formula  case  method  remark  quadrupole coupling eQVzz/h of ⁵¹V [MHz]  field-gradient asymmetry η
baddeleyite-type hafnia  vanadium-on-hafnium substitution, charge -1, spin 1, about C1 symmetry, nucleus: V with 7 O at 2.02 to 2.30 Å, part of the defect and with the most spin  HSE06  not checked against measurements  -4.88  0.84